formula; space group; theory; remark; net magnetic moment μ [μ_B/atom]
CuFe3O6; Ia-3, No. 206; r2SCAN+U; the magnetic order is undecided; 0.0
Ba2Ag(PO4)2; C2/m, No. 12; r2SCAN; -; 0.0
Li6Mn2ON2S; P4mm, No. 99; r2SCAN; -; 0.0
LaCo2As3; Pbcm, No. 57; r2SCAN+rVV10; the magnetic order is undecided; 0.2
SrSnC; P2_1/c, No. 14; r2SCAN; -; 0.0
BaCdPF; P6_3mc, No. 186; r2SCAN; -; 0.0
Na4SrLa3V6W2O24; C2, No. 5; r2SCAN; the magnetic order is undecided; 0.1
K3OsNb2O6(BO3)2; Amm2, No. 38; r2SCAN; -; 0.0
AgIn(SeO4)2; C2/m; r2SCAN; -; 0.0
Zr3Ti2Fe2Pd4Sn5; P42/nmc; r2SCAN; the magnetic order is undecided; 0.2
Au5Ge2As3; Cm, No. 8; r2SCAN+rVV10; -; 0.0
LaGaWO6; P2_1/c, No. 14; r2SCAN; -; 0.0
MgZnNiPtS4; Pc, No. 7; r2SCAN+rVV10; -; 0.0
SrLaGaReO6; R3, No. 146; HSE06; -; 0.1
Hf2Ga2N; P4/nmm, No. 129; r2SCAN; -; 0.0
Rb3Sb2I6Br3; P-3m1, No. 164; r2SCAN+rVV10; -; 0.0
Na5LiB6O12; P1, No. 1; r2SCAN; -; 0.0
YBiIrSe5; P-1; r2SCAN+rVV10; -; 0.0
BeSiN2; Cm; r2SCAN; -; 0.0
Th2HfO6; P-3m1, No. 164; r2SCAN; -; 0.0
Co2ZnSi; P-6m2, No. 187; r2SCAN; -; 0.0
Pr2MgCrO6; P-1, No. 2; HSE06; 4f moments left out; 0.0
CuGa3O6; C2/m, No. 12; r2SCAN; -; 0.0
Cu2TiO4; I4/mmm, No. 139; r2SCAN; -; 0.0
MgAlNbWN4; P3m1; r2SCAN; -; 0.0
SmFe4B; P6/mmm, No. 191; r2SCAN; 4f moments left out; 1.4
Li2V3O5; P4_2/m, No. 84; HSE06; -; 0.0
V6SiN7; R-3m, No. 166; r2SCAN; the magnetic order is undecided; 0.0
AgZn2InS4; P-3m1; r2SCAN+rVV10; -; 0.0
Ti2Zn3Sn; Immm; r2SCAN; -; 0.0
Ga3Al2N5; P-6m2, No. 187; r2SCAN; -; 0.0
Cu3Fe8GeO16; P-4m2, No. 115; r2SCAN+U; the magnetic order is undecided; 0.0